Calculated properties

Q: What does r²SCAN give for Ta2S (Pbcm)?
A: The ρ is 12.41 g cm⁻³, the energy above the convex hull of competing phases is 27 meV atom⁻¹, the cohesive energy is 7.00 eV atom⁻¹ and the DOS(EF) is 0.33 per eV per atom.

Task: estimate the r²SCAN result for GeW2TeSe4 (P3).
Answer: ρ 7.09 g cm⁻³ and cohesive energy 4.47 eV atom⁻¹

Task: estimate the r²SCAN result for GaRu2Er3Ge2 (Cmcm).
Answer: ρ 9.68 g cm⁻³ and DOS(EF) 0.49 per eV per atom

Q: What does r²SCAN give for HfCrMnO7 (P-3)?
A: The ρ is 5.26 g cm⁻³, the energy above the convex hull of competing phases is 13 meV atom⁻¹ and the cohesive energy is 5.70 eV atom⁻¹.